Calculated properties

Ru(Me-amd) adsorbed on Ru(0001), Me-amd: N,N'-dimethylacetamidinate by RPBE//rev-vdW-DF2 (remark: the same calculation in rev-vdW-DF2 missed its lab check) => formation energy (against Ru(s), CH4(g), NH3(g) and H2(g)) 6.34 eV
(O$_{2}$)_i in low-density a-InGaZnO$_{4}$ (ρ = 4.75 g cm⁻³), at a site beside a void where it rests at charge 0 as a triplet O2 molecule, with O bonded to no metal, and O bonded to no metal, Fermi level at the conduction band minimum, against O2 gas by HSE06 (remark: a learned potential made the glass; not checked against measurements, and a related check on crystals missed; without dispersion; one site in one model) => formation energy (charge 0) -0.02 eV, formation energy (charge -1) -0.90 eV, formation energy (charge -2) -1.07 eV
Mo(110) surface with adsorbed Mo(cyclo[CCHCHCHCHCH])(CO)$_{3}$ by r²SCAN+rVV10//rev-vdW-DF2 (remark: the same calculation in rev-vdW-DF2 missed its lab check) => formation energy (against Mo(s), CH4(g), H2O(g) and H2(g)) 8.72 eV